At the r2SCAN+D3(BJ) level, Mg2Al2S2Se3 (P-3m1) shows a cell volume per atom of 21.8 Å³ per atom.
According to HSE06+D3(BJ), titanium nitride bromide (TiNBr) (R-3m) has a computed energy band gap of 1.37 eV.
At the DFT-PBEsol level, AgAlAu2 (P6_3/mmc) shows an incompressibility of 130 GPa.
According to DFT-PBEsol, GeNiY2 (Amm2) has a heat of formation of -0.70 eV atom⁻¹.